At the HSE06 level, I substituting for Te in BiGeTe3 [P-31m] shows a (+/−) thermodynamic transition level above the valence band edge of 0.54 eV and a (+/−) thermodynamic transition level below the conduction band edge of 0.20 eV.

According to DD-RSH-CAM, a Se-on-Bi antisite defect in dibismuth triselenide [C2/m] (4i site at (0.23, 0, 0.7)) (remark: further charges may be stable) has a (+/−) thermodynamic transition level above the valence band edge of 0.74 eV and a (+/−) thermodynamic transition level below the conduction band edge of 0.06 eV.

At the r2SCAN with HSE06 band edges level, Cr substituting for Zn in zinc monoxide (remark: further charges may be stable) shows a (2+/+) thermodynamic transition level above the valence band edge of 1.78 eV and a (2+/+) thermodynamic transition level below the conduction band edge of 0.74 eV.

At the HSE06 level, N on Te's site in rock-salt PbTe [Fm-3m] shows a (2+/−) thermodynamic transition level above the valence band edge of 0.15 eV and a (2+/−) thermodynamic transition level below the conduction band edge of 1.00 eV.

According to HSE06, F substituting for S in TlGeS2 [Pnma] (direct coordinates 0.01 0.25 0.92, Wyckoff symbol 4c) has a (+/−) thermodynamic transition level above the valence band edge of 1.39 eV and a (+/−) thermodynamic transition level below the conduction band edge of 0.72 eV.

At the HSE06 level, Cu on Al's site in amorphous AlN (mean over sites) (remark: this method failed its lab check in oxides; a learned potential made the glass) shows a (−/2−) thermodynamic transition level above the valence band edge of 2.40 eV and a (−/2−) thermodynamic transition level below the conduction band edge of 1.12 eV.

According to DD-RSH-CAM, Cr substituting for Mg in Li4Ca2MgSi2N6 [C2/m] (remark: further charges may be stable) has a (2+/+) thermodynamic transition level above the valence band edge of 0.01 eV and a (0/−) thermodynamic transition level below the conduction band edge of 0.11 eV.

At the HSE06 level, Sb substituting for Sn in cassiterite (tin(IV) oxide) (remark: further charges may be stable) shows a (+/0) thermodynamic transition level above the valence band edge of 2.81 eV. In experiments on SnO2 (P42/mnm), the defect level below the conduction band is 35 meV (for Sb, donor).

At the HSE06 level, a Se-on-Tl antisite defect in TlDySe2 [R-3m] (remark: 4f levels left out) shows a (0/−) thermodynamic transition level above the valence band edge of 0.00 eV, a (0/−) thermodynamic transition level below the conduction band edge of 1.70 eV, a (−/3−) thermodynamic transition level above the valence band edge of 1.05 eV and a (−/3−) thermodynamic transition level below the conduction band edge of 0.65 eV.

According to r2SCAN with HSE06 band edges, Nb substituting for Ti in tetragonal barium metatitanate [P4mm] (remark: further charges may be stable; By its imaginary polar vibration the perfect crystal would distort at 0 K, and these numbers are for the undistorted form) has a (+/0) thermodynamic transition level above the valence band edge of 3.31 eV.

According to HSE06, an interstitial Cr atom in indium monophosphide (remark: further charges may be stable) has a (2+/+) thermodynamic transition level above the valence band edge of 0.13 eV and a (2+/+) thermodynamic transition level below the conduction band edge of 1.28 eV.

According to r2SCAN with HSE06 band edges, W substituting for Nb in BaAlNbO5 [C2/c] has a (+/0) thermodynamic transition level above the valence band edge of 3.75 eV, a (+/0) thermodynamic transition level below the conduction band edge of 0.73 eV, a (0/−) thermodynamic transition level above the valence band edge of 4.09 eV and a (0/−) thermodynamic transition level below the conduction band edge of 0.39 eV.

According to r2SCAN with HSE06 band edges, Ta vacancy in Sr2InTaO6 [P21/c] has a (3+/2+) thermodynamic transition level above the valence band edge of 1.09 eV and a (3+/2+) thermodynamic transition level below the conduction band edge of 4.75 eV.

At the r²SCAN level, Cr substituting for Hf in amorphous Hf16.67O66.67Si16.67 (average over sites) (remark: the same calculation in HSE06 failed its lab check; a learned potential made the glass) shows a (2+/+) thermodynamic transition level above the valence band edge of -0.06 eV, a (+/0) thermodynamic transition level above the valence band edge of 0.81 eV, a (0/−) thermodynamic transition level above the valence band edge of 1.97 eV, a (−/2−) thermodynamic transition level above the valence band edge of 4.07 eV and a (2+/0) thermodynamic transition level above the valence band edge of 0.38 eV.

At the HSE06 level, a vacant F site in ZnPdF6 [R-3] shows a (0/−) thermodynamic transition level above the valence band edge of 3.50 eV and a (0/−) thermodynamic transition level below the conduction band edge of 0.36 eV.

According to r²SCAN, an interstitial Ag atom in amorphous Al20La20O60 (average over sites) (remark: the same calculation in HSE06 failed its lab check; a learned potential made the glass) has a (3+/2+) thermodynamic transition level above the valence band edge of 0.31 eV and a (3+/+) thermodynamic transition level above the valence band edge of 0.29 eV.

According to r2SCAN with HSE06 band edges, V on La's site in tetragonal LaVO4 [I41/amd] has a (+/0) thermodynamic transition level above the valence band edge of 2.70 eV, a (+/0) thermodynamic transition level below the conduction band edge of 1.88 eV, a (0/−) thermodynamic transition level above the valence band edge of 3.39 eV and a (0/−) thermodynamic transition level below the conduction band edge of 1.19 eV.

At the r2SCAN with HSE06 band edges level, a vacant Sb site in LaPdSbO6 [P312] shows a (3+/2+) thermodynamic transition level above the valence band edge of 1.09 eV and a (3+/2+) thermodynamic transition level below the conduction band edge of 2.46 eV.

According to r²SCAN, Mo_In in amorphous InGaZnO₄ (site-to-site average) (remark: the same calculation in HSE06 failed its lab check; a learned potential made the glass; only 2 of 6 sites gave a value) has a (+/0) thermodynamic transition level above the valence band edge of 2.43 eV and a (2+/0) thermodynamic transition level above the valence band edge of 2.29 eV.

According to PBE0, an oxygen divacancy in hexagonal germanium(IV) oxide (remark: v_O–v_O(+2) may not be converged) has a (2+/0) thermodynamic transition level above the valence band edge of 3.15 eV.

According to HSE06, an O interstitial in gamma-tantalum oxide nitride has a (2+/0) thermodynamic transition level above the valence band edge of 1.65 eV, a (2+/0) thermodynamic transition level below the conduction band edge of 1.72 eV, a (0/2−) thermodynamic transition level above the valence band edge of 3.18 eV and a (0/2−) thermodynamic transition level below the conduction band edge of 0.19 eV.

At the HSE06 level, a vacant Sr site in ordered Sr0.5Ca1.5Ge [Pmc21] (remark: further charges may be stable) shows a (+/2−) thermodynamic transition level above the valence band edge of 0.09 eV and a (+/2−) thermodynamic transition level below the conduction band edge of 0.72 eV.

According to HSE06, F on Te's site in Ge4Te3Se [R3m] has a (0/−) thermodynamic transition level above the valence band edge of 0.00 eV and a (0/−) thermodynamic transition level below the conduction band edge of 0.48 eV.

According to r2SCAN with HSE06 band edges, W substituting for Ta in ZnTaO3F [P-1] has a (+/0) thermodynamic transition level above the valence band edge of 4.26 eV, a (+/0) thermodynamic transition level below the conduction band edge of 1.71 eV, a (0/−) thermodynamic transition level above the valence band edge of 5.09 eV, a (0/−) thermodynamic transition level below the conduction band edge of 0.89 eV, a (−/3−) thermodynamic transition level above the valence band edge of 5.78 eV and a (−/3−) thermodynamic transition level below the conduction band edge of 0.20 eV.

According to HSE06, Li substituting for Mg in MgBeSn2As4 [I-4] (remark: further charges may be stable) has a (0/−) thermodynamic transition level above the valence band edge of 0.04 eV and a (0/−) thermodynamic transition level below the conduction band edge of 1.23 eV.

According to r2SCAN with HSE06 band edges, F substituting for O in BaZn2O3 [Immm] (direct coordinates 0.5 0.5 0, Wyckoff symbol 2c) (remark: further charges may be stable) has a (+/0) thermodynamic transition level above the valence band edge of 3.14 eV.

At the HSE06 level, an interstitial H atom in MgGa2SnAs4 [I-42m] shows a (+/−) thermodynamic transition level above the valence band edge of 0.97 eV and a (+/−) thermodynamic transition level below the conduction band edge of 0.20 eV.

At the r²SCAN level, F on O's site next to N on O's site in α-quartz SiO2 [P3221] (remark: F_O–N_O(0) is lower with its parts further apart) shows a (0/2−) thermodynamic transition level above the valence band edge of 5.41 eV.

At the r2SCAN with HSE06 band edges level, W on Bi's site in Ca2BiGaO6 [P21/c] (remark: further charges may be stable) shows a (+/0) thermodynamic transition level above the valence band edge of 2.72 eV and a (+/0) thermodynamic transition level below the conduction band edge of 0.02 eV.

At the HSE06 level, Bi vacancy in Bi2TeS2 [R3m] (site 3a at 0 0 0.21) shows a (+/3−) thermodynamic transition level above the valence band edge of 0.62 eV and a (+/3−) thermodynamic transition level below the conduction band edge of 0.54 eV.

At the r2SCAN with HSE06 band edges level, interstitial F in rutile TiO2 [P42/mnm] shows a (+/−) thermodynamic transition level above the valence band edge of 1.78 eV and a (+/−) thermodynamic transition level below the conduction band edge of 1.61 eV.

According to HSE06, S vacancy in Cu2CdSiSe3S [Cm] (remark: further charges may be stable) has a (2+/0) thermodynamic transition level above the valence band edge of 0.26 eV, a (2+/0) thermodynamic transition level below the conduction band edge of 1.41 eV, a (0/2−) thermodynamic transition level above the valence band edge of 1.67 eV and a (0/2−) thermodynamic transition level below the conduction band edge of 0.00 eV.